Simulation summary

[MACE-MPA-0 (machine-learned potential)] Nb2GeAs (P63/mmc) (remark: doubtful: it relaxed to a cell whose proportions differ from the given one's by over 8%): formation energy = -0.35 eV per atom